Simulation summary

| compound | symmetry | method | result |
|---|---|---|---|
| RuRh5AsP2 | Imm2 | r2SCAN meta-GGA | theoretical density 9.63 g/cm3; E_coh 5.44 eV atom⁻¹; Fermi-level density of states 0.441 per eV per atom |
| YNbN2 | R-3m | DFT (PBE) | theoretical density 7.06 g/cm3; E_compound − E_competing phases 54 meV/atom; E_coh 6.80 eV atom⁻¹; Fermi-level density of states 0.39 per eV per atom |